Calculated properties

WLiK2Sb3O12 (space group P312) was studied in HSE, where its calculated VBM–CBM gap equals 3.20 eV.
Within GW (G0W0@r2SCAN), PtHgS2 (space group C2/m) (start: r²SCAN) is found to have a calculated VBM–CBM gap of 1.63 eV.
Within r²SCAN, ordered Mg0.5Cd0.5 (space group P4/mmm) is found to have a calculated VBM–CBM gap of 0.00 eV.
Within HSE, MgTi2O2(AsO4)2 (space group P21/c) is found to have a calculated VBM–CBM gap of 5.16 eV.
ordered ZrSe1.5S0.5 (space group R-3m) was studied in G0W0 with spin-orbit coupling, where its calculated VBM–CBM gap equals 0.89 eV.
Within DD-r2SCANH with spin-orbit coupling, K2SiAs2 (space group Ibam) is found to have a calculated VBM–CBM gap of 2.21 eV.
Within HSE, TaAgS3 (space group Cmcm) is found to have a calculated VBM–CBM gap of 0.45 eV.
PbAgLa (space group P6_3mc) was studied in r²SCAN, where its calculated VBM–CBM gap equals 0.00 eV.